{"compound": "gaseous CoCp(CO)(thf)", "system": "name: carbonyl(cyclopentadienyl)(tetrahydrofuran)cobalt", "method": "r2SCAN-D4//ωB97X-D3(BJ)", "remark": "not checked against measurements", "negative-ion vertical detachment energy (ion made up of loosely held fragments) [eV]": 1.78}
{"compound": "gaseous MoCpF2", "system": "name: (cyclopentadienyl)difluoromolybdenum", "method": "CCSD(T)//ωB97X-D3(BJ)", "remark": "not checked against measurements", "vertical detachment energy of the anion [eV]": 1.53}